Calculated properties

Cs₃Fe₃O₂Cl₈ (Imm2) by r2SCAN+U → enthalpy of formation -1.61 eV/atom
K₂MnCl₅ (P4/mmm) by r2SCANh → theoretical minimum direct band gap 1.94 eV, density 2.23 g cm⁻³